DFT results

We ran PBE on Cs2YbMgF6 in Fm-3m, #225 and found that its computed energy band gap is 0.19 eV.